crystal & space group & case & functional & remark & energy of formation [eV] \\
\hline
AuAsTe & Pnma & neutral Te vacancy (V(Te)), 24-atom cell, from the pure elements & HSE06 & doubtful: it includes the strain energy of another functional's geometry & 1.39 \\